formula, space group, system, method, remark, work function [eV]
Pd2P, "Fm-3m, No. 225", "(311) surface, 8.5 Å thick film", r2SCAN, -, 4.78
Sc3GeS2, -, "(001)-oriented film, ~11 Å slab cut parallel to {110} of the cubic parent structure, with Al occupying the outermost Sc sites", PBEsol, -, 4.57
Ba2MgAu6Si, R-3m, "(11-20) surface, 10.1 Å film", LDA, -, 4.03
SrInN, "P4/nmm, No. 129", "(100) surface, 9.6 Å thick film", PBEsol, -, 3.05
Y2ZrAs3, I4/mmm, "(100) surface, 8.0 Å film", HSE06, -, 3.63
MgGa2Al2, "I4/mmm, No. 139", "(100) surface, 4.1 Å thick film", HISS, -, 4.13
CaCo2Si2, -, "(100)-oriented film, ≈10-Å-thick layer", HISS, -, 4.07
Cr4Ru, I4/m, "(100) surface, 6.4 Å film", HSE06, -, 4.36
YbPb, "P4/mmm, No. 123", "(101) surface, 8.3 Å thick film", r2SCAN+D3(BJ), -, 3.58
TaFeRhZn, "F-43m, No. 216", "(110) surface, 6.4 Å thick film", PBEsol, doubtful, 4.76
Ni3Au2CuSn6, "P-3m1, No. 164", "(10-10) surface, 7.0 Å thick film", HSE06, -, 4.18
AcPtI, -, "V_Ac⁰ in a sheet, 24-atom supercell", r2SCAN, doubtful, 4.83
InSe2, -, "neutral In vacancy in a sheet, 24-atom cell", MS0, doubtful, 5.50
LaAu2ZnGa2, "P-3m1, No. 164", "(11-20) surface, 8.7 Å thick film", BEEF-vdW, -, 4.11
Mg2NiAg, "P4/mmm, No. 123", "(110) surface, 6.5 Å thick film", r2SCAN, -, 3.96
La5AgZn4, "P4/mmm, No. 123", "(110) surface, 5.3 Å thick film", PBEsol, "doubtful: the cells may differ in a second way, such as a distortion that only some of them made, so their differences needn't come from the stated change", 2.82